Computed values

According to r2SCAN, orthorhombic BiMgGaS4 [No. 74] has a n(S 3p) per atom summed over filled states of 4.9 and a normalized first moment of the occupied S 3p projected density of states about the VBM of -2.69 eV.
At the r²SCAN+rVV10 level, monoclinic AgIn2Po3I [No. 8] shows a n(Ag 4d) per atom summed over filled states of 9.9, a normalized first moment of the occupied Ag 4d projected density of states about the VBM of -3.96 eV, a n(In 5s) per atom summed over filled states of 1.2, a normalized first moment of the occupied In 5s projected density of states about the VBM of -5.86 eV, a n(In 5p) per atom summed over filled states of 1.7 and a n(Po 6p) per atom summed over filled states of 4.3.
At the r2SCAN level, tetragonal Sc5Mg2Pd2Ag [No. 127] shows a n(Sc 3d) per atom summed over filled states of 1.9, a barycentre of the filled part of the Sc 3d band referenced to the Fermi energy of -1.61 eV, a n(Pd 4d) per atom summed over filled states of 9.3, a barycentre of the filled part of the Pd 4d band referenced to the Fermi energy of -4.02 eV, a n(Ag 4d) per atom summed over filled states of 9.7 and a barycentre of the filled part of the Ag 4d band referenced to the Fermi energy of -5.57 eV.
At the r²SCAN+U level, orthorhombic ScCrO3 [No. 62] shows a n(Sc 3d) per atom summed over filled states of 1.2, a normalized first moment of the occupied Sc 3d projected density of states about the VBM of -3.73 eV, a n(Cr 3d) per atom summed over filled states of 4.1, a normalized first moment of the occupied Cr 3d projected density of states about the VBM of -2.26 eV, a n(O 2p) per atom summed over filled states of 5.0 and a normalized first moment of the occupied O 2p projected density of states about the VBM of -3.46 eV.
At the r2SCAN level, Ho2Au [Pnma] shows a n(Ho 5d) per atom summed over filled states of 2.2, a barycentre of the filled part of the Ho 5d band referenced to the Fermi energy of -1.80 eV, a n(Au 5d) per atom summed over filled states of 9.4 and a barycentre of the filled part of the Au 5d band referenced to the Fermi energy of -5.21 eV.
At the r2SCAN level, CaAu2Zn9 [I41/amd] shows a n(Au 5d) per atom summed over filled states of 9.8, a barycentre of the filled part of the Au 5d band referenced to the Fermi energy of -5.29 eV, a n(Zn 3d) per atom summed over filled states of 10 and a barycentre of the filled part of the Zn 3d band referenced to the Fermi energy of -7.59 eV.
According to r²SCAN+U+rVV10, K3Na8Fe(NO3)2(SO4)6·6H2O [R-3] has a n(K 3p) per atom summed over filled states of 6.0, a normalized first moment of the occupied K 3p projected density of states about the VBM of -10.93 eV, a n(Fe 3d) per atom summed over filled states of 5.6, a normalized first moment of the occupied Fe 3d projected density of states about the VBM of -5.86 eV, a n(N 2p) per atom summed over filled states of 1.8 and a normalized first moment of the occupied N 2p projected density of states about the VBM of -7.46 eV.
At the r²SCAN+rVV10 level, orthorhombic ordered In0.75Al0.25Te [No. 31] shows a n(In 5s) per atom summed over filled states of 1.6, a barycentre of the filled part of the In 5s band referenced to the Fermi energy of -4.28 eV, a n(In 5p) per atom summed over filled states of 1.4, a n(Al 3p) per atom summed over filled states of 1.8, a n(Te 5s) per atom summed over filled states of 1.7 and a barycentre of the filled part of the Te 5s band referenced to the Fermi energy of -11.58 eV.
According to r2SCAN, SrTiGeO5 [P21/c] has a n(Ti 3d) per atom summed over filled states of 1.9, a normalized first moment of the occupied Ti 3d projected density of states about the VBM of -2.78 eV, a n(Ge 4s) per atom summed over filled states of 0.5, a normalized first moment of the occupied Ge 4s projected density of states about the VBM of -6.74 eV, a n(Ge 4p) per atom summed over filled states of 1.0 and a normalized first moment of the occupied Ge 4p projected density of states about the VBM of -3.86 eV.
According to r2SCAN, NiPd6Pt [P4/mmm] has a n(Ni 3d) per atom summed over filled states of 8.6, a barycentre of the filled part of the Ni 3d band referenced to the Fermi energy of -2.05 eV, a n(Pd 4d) per atom summed over filled states of 9.3, a barycentre of the filled part of the Pd 4d band referenced to the Fermi energy of -2.78 eV, a n(Pt 5d) per atom summed over filled states of 9.0 and a barycentre of the filled part of the Pt 5d band referenced to the Fermi energy of -2.88 eV.
According to r²SCAN+rVV10, Ba2(ClO2)4·7H2O [C2/c] has a n(Ba 5p) per atom summed over filled states of 6.0, a normalized first moment of the occupied Ba 5p projected density of states about the VBM of -11.30 eV, a n(H 1s) per atom summed over filled states of 0.4, a normalized first moment of the occupied H 1s projected density of states about the VBM of -8.26 eV, a n(Cl 3p) per atom summed over filled states of 3.6 and a normalized first moment of the occupied Cl 3p projected density of states about the VBM of -6.00 eV.
At the r²SCAN+rVV10 level, monoclinic C12H20Cl2N2O2Pd [No. 4] shows a n(N 2p) per atom summed over filled states of 3.5, a normalized first moment of the occupied N 2p projected density of states about the VBM of -4.99 eV, a n(H 1s) per atom summed over filled states of 0.7, a normalized first moment of the occupied H 1s projected density of states about the VBM of -4.90 eV, a n(Pd 4d) per atom summed over filled states of 8.7 and a normalized first moment of the occupied Pd 4d projected density of states about the VBM of -1.62 eV.
According to r²SCAN+rVV10, (NO2)ClO4 [C2/c] has a n(N 2p) per atom summed over filled states of 2.2, a normalized first moment of the occupied N 2p projected density of states about the VBM of -11.24 eV, a n(Cl 3p) per atom summed over filled states of 1.4, a normalized first moment of the occupied Cl 3p projected density of states about the VBM of -7.02 eV, a n(O 2p) per atom summed over filled states of 4.3 and a normalized first moment of the occupied O 2p projected density of states about the VBM of -3.79 eV.
At the r²SCAN+rVV10 level, monoclinic ordered BaI1.5Br0.5 [No. 12] shows a n(Ba 5p) per atom summed over filled states of 6.0, a normalized first moment of the occupied Ba 5p projected density of states about the VBM of -11.99 eV, a n(I 5p) per atom summed over filled states of 5.7, a normalized first moment of the occupied I 5p projected density of states about the VBM of -0.87 eV, a n(Br 4p) per atom summed over filled states of 5.8 and a normalized first moment of the occupied Br 4p projected density of states about the VBM of -2.07 eV.
According to r2SCAN, tetragonal Ba3Ir4Sn16 [No. 139] has a n(Sn 5p) per atom summed over filled states of 2.7 and a barycentre of the filled part of the Sn 5p band referenced to the Fermi energy of -3.18 eV.
According to r2SCAN, tetragonal MgFePd4Ga2 [No. 123] has a n(Fe 3d) per atom summed over filled states of 6.5, a barycentre of the filled part of the Fe 3d band referenced to the Fermi energy of -3.51 eV, a n(Pd 4d) per atom summed over filled states of 9.4, a barycentre of the filled part of the Pd 4d band referenced to the Fermi energy of -3.58 eV, a n(Ga 4s) per atom summed over filled states of 1.2 and a barycentre of the filled part of the Ga 4s band referenced to the Fermi energy of -7.27 eV.